Calculated properties

[LAK on r2SCAN geometries] amorphous In-Ga-Zn oxide (In:Ga:Zn = 1:3:2), Ga atom (bonded to 4 O at 1.82 to 1.86 Å) (the 2nd highest in coupling of 3 such), defect-free, quenched sample 7 (remark: such values missed their lab check; a learned potential made the glass): quadrupole coupling C_Q of ⁷¹Ga = -12.6 MHz
[LAK on r2SCAN geometries] InGaZnO4 (amorphous), Ga atom (bonded to 4 O; 2.76 Å from the defect) at an O vacancy holding one H (charge -1; as H on metal; the missing O was bonded to 1 In, 2 Ga and 1 Zn; nearest metals Zn at 1.8 Å, Ga at 2.2 Å, Ga at 2.4 Å, In at 2.5 Å and Ga at 2.9 Å) (remark: such values missed their lab check; a learned potential made the glass; it may ionize in a larger cell; metals trap two of the electrons, and in HSE06 such forms are almost never as stable as charge +1; includes a lasting rearrangement of the glass): quadrupole coupling C_Q of ⁷¹Ga = 14.2 MHz
[LAK on r2SCAN geometries] amorphous mixed oxide of indium, gallium and zinc in the atomic proportions 1:2:1, Ga atom (bonded to 4 O; 2.12 Å from the defect) at an O vacancy (charge +2; the missing O was bonded to 1 In and 2 Ga; nearest metals In at 1.8 Å, Ga at 2.1 Å, Ga at 2.9 Å, Zn at 3.2 Å and Ga at 3.3 Å) (remark: such values missed their lab check; a learned potential made the glass): quadrupole coupling C_Q of ⁷¹Ga = 22.2 MHz
[r2SCAN meta-GGA] amorphous Ga-Zn oxide (Ga:Zn = 5:1), Ga atom (bonded to 4 O; 3.73 Å from the defect) at an O vacancy (charge 0; the missing O was bonded to 3 Ga; nearest metals Ga at 1.5 Å, Ga at 1.9 Å, Ga at 2.5 Å, Ga at 3.1 Å and Ga at 3.5 Å) (remark: such values missed their lab check; a learned potential made the glass): quadrupole coupling C_Q of ⁷¹Ga = -4.7 MHz, field-gradient asymmetry η = 0.80
[LAK on r2SCAN geometries] amorphous In-Ga mixed oxide with a molar In-to-Ga ratio of 3:1, Ga atom (bonded to 5 O at 1.89 to 2.18 Å), sample 2, generated by quenching, no defect introduced (remark: such values missed their lab check; a learned potential made the glass): quadrupole coupling C_Q of ⁷¹Ga = -7.0 MHz
[LAK on r2SCAN geometries] amorphous In-Ga-Zn oxide (In:Ga:Zn = 2:2:1), Ga atom (bonded to 4 O; 2.29 Å from the defect) at interstitial H (charge -1; as a hydroxyl; nearest metals Ga at 2.3 Å, In at 2.6 Å, In at 2.7 Å, Ga at 2.7 Å and In at 2.9 Å) (remark: such values missed their lab check; a learned potential made the glass; the structure isn't a minimum in HSE06; metals trap two of the electrons, and in HSE06 such forms are almost never as stable as charge +1): quadrupole coupling C_Q of ⁷¹Ga = -8.5 MHz
[HSE06 on r2SCAN geometries] amorphous mixed oxide of indium, gallium and zinc in the atomic proportions 3:2:1, Ga atom (bonded to 4 O; 3.03 Å from the defect) at an O vacancy (charge 0; the missing O was bonded to 2 In and 1 Ga; nearest metals In at 1.8 Å, In at 2.3 Å, Ga at 2.6 Å, Ga at 3.0 Å and Ga at 3.3 Å) (remark: such values missed their lab check; a learned potential made the glass; it may ionize in a larger cell): quadrupole coupling C_Q of ⁷¹Ga = -10.8 MHz
[HSE06 on r2SCAN geometries] amorphous In-Ga oxide (In:Ga = 1:1), Ga atom (bonded to 4 O; 3.95 Å from the defect) at an O vacancy (charge +2; the missing O was bonded to 2 In and 1 Ga; nearest metals In at 2.2 Å, In at 2.4 Å, Ga at 2.8 Å, Ga at 3.1 Å and Ga at 3.4 Å) (remark: such values missed their lab check; a learned potential made the glass; includes a lasting rearrangement of the glass): quadrupole coupling C_Q of ⁷¹Ga = 18.2 MHz
[LAK on r2SCAN geometries] amorphous In-Ga-Zn oxide (In:Ga:Zn = 2:3:1), Ga atom (bonded to 5 O; 2.40 Å from the defect) at an O vacancy holding two H (charge +2; as one H on metal and a hydroxyl; the missing O was bonded to 1 In and 2 Ga; nearest metals Ga at 2.0 Å, In at 2.0 Å, Ga at 2.5 Å, Zn at 3.5 Å and Ga at 3.5 Å) (remark: such values missed their lab check; a learned potential made the glass): quadrupole coupling C_Q of ⁷¹Ga = -14.7 MHz
[LAK on r2SCAN geometries] amorphous In-Ga-Zn oxide (In:Ga:Zn = 3:1:2), Ga atom (bonded to 4 O; 3.46 Å from the defect) at interstitial H (charge -1; as H on metal; nearest metals In at 1.8 Å, In at 2.1 Å, Zn at 2.6 Å, Ga at 3.1 Å and In at 3.2 Å) (remark: such values missed their lab check; a learned potential made the glass; usually not the lowest form at this charge): quadrupole coupling C_Q of ⁷¹Ga = 7.8 MHz
[HSE06 on r2SCAN geometries] amorphous Ga2O3, Ga atom (bonded to 4 O; 2.44 Å from the defect) at interstitial H (charge +1; as a hydroxyl; nearest metals Ga at 2.3 Å, Ga at 2.4 Å, Ga at 2.4 Å, Ga at 2.8 Å and Ga at 3.0 Å) (remark: such values missed their lab check; a learned potential made the glass): quadrupole coupling C_Q of ⁷¹Ga = -17.4 MHz
[LAK on r2SCAN geometries] amorphous Ga-Zn mixed oxide with a molar Ga-to-Zn ratio of 1:2, Ga atom (bonded to 4 O; 3.35 Å from the defect) at interstitial H (charge -1; as a hydroxyl; nearest metals Ga at 2.4 Å, Zn at 2.5 Å, Zn at 2.5 Å, Zn at 2.6 Å and Zn at 3.0 Å) (remark: such values missed their lab check; a learned potential made the glass; it may ionize in a larger cell; metals trap two of the electrons, and in HSE06 such forms are almost never as stable as charge +1; the sign means little, as η is near 1): quadrupole coupling C_Q of ⁷¹Ga = -11.7 MHz
[r2SCAN with semicore states] amorphous In-Ga-Zn oxide (In:Ga:Zn = 1:1:4), Ga atom (bonded to 5 O at 1.84 to 2.01 Å), defect-free, quenched sample 2 (remark: such values missed their lab check; a learned potential made the glass): quadrupole coupling C_Q of ⁷¹Ga = 20.0 MHz
[HSE06 on r2SCAN geometries] amorphous mixed oxide of indium, gallium and zinc in the atomic proportions 2:1:1, Ga atom (bonded to 4 O at 1.82 to 1.90 Å), sample 5, generated by quenching, no defect introduced (remark: such values missed their lab check; a learned potential made the glass): quadrupole coupling C_Q of ⁷¹Ga = 20.7 MHz
[HSE06 on r2SCAN geometries] amorphous In-Ga mixed oxide with a molar In-to-Ga ratio of 1:2, Ga atom (bonded to 4 O; 3.23 Å from the defect) at an O vacancy (charge +2; the missing O was bonded to 4 In; nearest metals In at 2.0 Å, In at 2.2 Å, In at 2.5 Å, Ga at 3.2 Å and In at 3.5 Å) (remark: such values missed their lab check; a learned potential made the glass; includes a lasting rearrangement of the glass): quadrupole coupling C_Q of ⁷¹Ga = 3.4 MHz
[LAK on r2SCAN geometries] amorphous mixed oxide of indium, gallium and zinc in the atomic proportions 1:3:6, Ga atom (bonded to 4 O; to 5 O without the defect; 1.84 Å from the defect) at an O vacancy (charge +2; the missing O was bonded to 1 Ga and 2 Zn; nearest metals Ga at 1.8 Å, Zn at 2.6 Å, Zn at 3.0 Å, Zn at 3.3 Å and Zn at 3.5 Å) (remark: such values missed their lab check; a learned potential made the glass; includes a lasting rearrangement of the glass): quadrupole coupling C_Q of ⁷¹Ga = -12.4 MHz